Compound & Symmetry & System & Functional & Remark & Result \\
\hline
MgAgBr3 & R-3 & - & PET-MAD-S 1.6 (machine-learned potential) & - & isotropic shear modulus μ (Hill approximation) 6.69 GPa; Young's modulus E in the Hill approximation 17.67 GPa; elastic stiffness constant C11 52.53 GPa; elastic stiffness constant C12 25.33 GPa; elastic stiffness constant C13 5.89 GPa; elastic stiffness constant C33 12.62 GPa \\
monoclinic PbSnSTe & #12 & - & SevenNet-l3i5 (machine-learned potential) & - & bulk modulus B 44 GPa \\
orthorhombic Al2STe2 & #44 & - & HSE06 & - & volume 30 A^3/atom \\
tetragonal Rb4TeHI & #107 & - & PBEsol & - & mean clamped-ion dielectric constant 3.492; long-wavelength index of refraction (isotropic average) 1.869; optical anisotropy Δn (n_e − n_o) -0.010 \\
tetragonal CoNi2Cd3 & #123 & - & PET-OMat-S (machine-learned potential) & - & E_f 0.2 eV per atom \\
BaAgGa3 & I4mm & +0.8% biaxial strain in the (001) plane & r2SCAN+D3(BJ) & - & D(E) averaged from about 0.2 eV below to about 0.2 eV above E_F 0.395 states/eV per atom; elastic strain energy 0.424 meV atom⁻¹; average in-plane stress (tensile positive) 0.573 GPa \\
triclinic CdGaAlSSe3 & #1 & +1% equibiaxial strain in (001) & PBEsol & - & calculated band gap 1.9 eV \\
Hf2RhAu3 & P4mm & -1% uniaxial strain along [110] & HISS & - & D(E) averaged from about 0.2 eV below to about 0.2 eV above E_F 0.325 states/eV per atom; elastic strain energy 1.554 meV atom⁻¹; applied uniaxial stress (σ > 0 for tension) -2.875 GPa \\
rhombohedral Mg2Cd3S2Se3 & #160 & using the Mg2Zn3S2Se3 cell parameters & r2SCAN & - & mean clamped-ion dielectric constant 5.210; long-wavelength index of refraction (isotropic average) 2.283 \\
orthorhombic Zr2Mg3Ge & #25 & - & r2SCAN & - & volume 21 A^3/atom \\
tetragonal Ni5Ag & #123 & using the Ni5Cu cell parameters & r2SCAN & - & lowest Γ-point phonon frequency excluding acoustic modes (imaginary reported as negative) 100.2 1/cm \\
orthorhombic KLiCu2Br4 & #23 & ε_[010] = -1%, uniaxial & PBEsol+D3 & - & lowest Γ-point phonon frequency excluding acoustic modes (imaginary reported as negative) 21.04 1/cm \\
tetragonal PdNi3Ge2 & #99 & - & LDA & - & D(E) averaged from about 0.2 eV below to about 0.2 eV above E_F 0.198 states/eV per atom \\
β-cobalt pyroarsenate & #12 & pressurized to 15 GPa & PBEsol+DMFT & - & largest screened d-shell local moment in the paramagnetic phase 2.868 μ_B; largest instantaneous d-electron local moment 2.894 μ_B \\
tetragonal thallium(I) fluoride (TlF) & #129 & - & HSE12s & - & calculated band gap 3.6 eV \\
trigonal ordered Sn0.25Si0.75 & #156 & +0.75% equibiaxial strain in (0001) & GFN1-xTB (tight binding) & - & volume 24 A^3/atom \\
tetragonal KCd2AlSe4 & #82 & pressurized to 2 GPa & MS1 & - & volume 29 A^3/atom \\
tetragonal MgZr3 & #139 & -0.75% equibiaxial strain in (001) & EAM (force field) & without LO-TO splitting & top zone-centre optical mode 299 1/cm \\
trigonal Fe2PdAl3 & #164 & - & PBEsol & - & volume 12 A^3/atom \\
tetragonal Au2AgIn2Sn & #115 & - & HSE12s & - & calculated band gap 0.0 eV \\
Ti6AgTe2 & P-62m & - & HSE06 & doubtful: the average over energy may be far from the value at the Fermi level itself, and can even change the other way & D(E) averaged from about 0.2 eV below to about 0.2 eV above E_F 0.354 states/eV per atom \\
orthorhombic chromium tetraboride (CrB4) & #71 & +1.6% (001) biaxial strain, out-of-plane dimension fixed & PET-OMAD-S (machine-learned potential) & without LO-TO splitting & top zone-centre optical mode 910 1/cm \\
rhombohedral Ti2InN & #166 & - & MS2 & - & D(E) averaged from about 0.2 eV below to about 0.2 eV above E_F 0.579 states/eV per atom; average electron speed at the Fermi level 2.663 10⁵ m/s \\
hexagonal Co4PtNi & #191 & pressurized to 12 GPa & LDA & - & net spin moment 1.3 Bohr magnetons per atom \\